Simulation summary

Crystal  Space group  Method  Remark  Result
yttrium orthoaluminate  Imma  HSE06@PBE  -  calculated band gap 6.30 eV
Sr2RuSnO6  P4/mcc  LAK  doubtful: it includes the strain energy of another functional's geometry  energy relative to the I4/m order -6.236 meV/atom